First-principles data

Q: What does r2SCAN+U give for Ti4CeLaNa2O12 (C2)?
A: The magnetic moment is 0.05 μB per atom.

Task: estimate the DFT (r2SCAN) result for In2Ca5Si2 (Cmce).
Answer: imaginary part of the interband dielectric function at 0.5 eV 37, imaginary part of the interband dielectric function at 0.75 eV 41, imaginary part of the interband dielectric function at 1 eV 22, imaginary part of the interband dielectric function at 1.25 eV 13, imaginary part of the interband dielectric function at 1.5 eV 13 and imaginary part of the interband dielectric function at 2 eV 12

Task: estimate the DFT (r2SCAN) result for Ag2PdY3 (P4/mmm).
Answer: Re ε_r at 633 nm wavelength -3.5 and imaginary permittivity ε″ at 633 nm 6.0

Q: What does DFT (r2SCAN) give for Am3Si6N11 (P4bm)?
A: The Si–N nearest-neighbor distance is 1.68 Å and the Am–N nearest-neighbor distance is 2.41 Å.